Q: What does r²SCAN give for dissolved Mg in hexagonal TiB2 (space group P6/mmm, hexagonal) (chemical potentials bounded by the elemental phases or spontaneous vacancy formation, competing compounds not considered) (remark: this method missed its lab check; may not be converged with the cell's size; this route is in doubt)?
A: The equilibrium activation energy of diffusion by Ti vacancies, from its most stable site (Ti-rich) is 11.11 eV and the equilibrium activation energy of diffusion by Ti vacancies, from its most stable site (B-rich) is 7.75 eV.

Task: estimate the RPBE on r2SCAN geometries result for dissolved Y in orthorhombic TiSi (space group Pnma, orthorhombic) (chemical potentials bounded by the elemental phases or spontaneous vacancy formation, competing compounds not considered) (remark: the same calculation in r2SCAN missed its lab check).
Answer: equilibrium activation energy of diffusion by Ti vacancies, from its most stable site (Ti-rich) 6.12 eV and equilibrium activation energy of diffusion by Ti vacancies, from its most stable site (Si-rich) 4.64 eV